## Cl on O's site in amorphous InGaZnO4 of low density (5.24 g/cm³), at an O site originally bonded to Ga at 1.86 Å, Ga at 1.90 Å, Zn at 2.03 Å, Zn at 2.27 Å, Fermi level at the conduction band minimum, against ½Cl2 and ½O2
HISS results
remark: a learned potential made the glass; not checked against measurements; one site in one model
E^f (q = +1): 2.50 eV